Formula	Space group	Functional	Remark	Formation energy [eV/atom]
ScGaAl2N4	R3m	SOGGA	-	-1.22
AlGa3N3P	Cm	SevenNet-0 (machine-learned potential)	-	-0.36
Ca$_{4}$MgO$_{5}$	I4/m, No. 87	r²SCAN	-	-3.10
PtY$_{3}$Mg$_{3}$Si$_{2}$	P-62m, No. 189	SCAN	doubtful: it includes the strain energy of another functional's geometry	-0.90
Cu$_{2}$As	Fm-3m, No. 225	r²SCAN	-	0.01
PtMo$_{2}$Ta	Ama2, No. 40	PET-MAD-S 1.6 (machine-learned potential)	-	-0.26
GaHCl	I4/mmm, No. 139	r²SCAN	-	-0.47
CuNb	P4/mmm, No. 123	r²SCAN	-	0.08
BiCuSr	P6$_{3}$/mmc, No. 194	SCAN	-	-0.65
Ru$_{6}$WTa	P4/mmm, No. 123	r2SCAN+SOC	-	-0.11
Sn3Pb3C4Ge2	Cm	PBEsol	-	0.91
NbW4MoC6	P-6m2	AM05	-	-0.22